Simulation summary

V_O–2H complex in low-density a-InGaZnO4 (5.24 g/cm³), site average by HSE06 (relaxed in HSE06) (remark: a learned potential made the glass; not checked against measurements; the RPA puts such levels lower in energy) => charge-state transition level (2+/0) under the CBM -0.31 eV, energy of the conduction band minimum relative to the (+2/0) transition level, after any downhill hop at each charge -0.17 eV